DFT results

PBEsol gives Ge2STe [Cm] (+1.5% biaxial strain in the (100) plane, other dimensions held) a mean nearest-neighbour distance of 2.599 Å, a minimum first-shell coordination distance d_min of Ge of 2.492 Å and a d_max from Ge to its first coordination shell of 3.173 Å.
PET-MAD-S 1.6 (machine-learned potential) gives AgAlMo3Ti3 [R3] a second-order elastic constant C44 of 75.09 GPa, a ν_VRH of 0.302, an isotropic aggregate V_P of 5.792 km/s, a transverse sound velocity v_t of the polycrystalline aggregate of 3.082 km/s and an elastic Debye temperature θ_D of 409.1 K.
In the lab, unstrained BeTe (F-43m) shows a smallest direct gap of 4.2 eV. MS2 predicts that wurtzite BeTe [P63mc] (+2.4% biaxial strain in the (0001) plane, other dimensions held) has a computed smallest direct gap of 2.947 eV.
PBEsol gives BeHF [I212121] (-1% biaxial strain in the (100) plane) a static dielectric constant ε_0 of 3.7.